| formula | symmetry | functional | mass per unit volume [g/cc] | average nearest-neighbor distance ⟨d_NN⟩ [Å] | a-axis lattice constant [Å] | cell length b [Å] | cell length c [Å] | conventional unit-cell parameter β [degrees] |
|---|---|---|---|---|---|---|---|---|
| NbVAs2Te2 | C2/c | DFT-r2SCAN | 7.299 | 2.688 | 6.505 | 12.70 | 6.508 | 111.7 |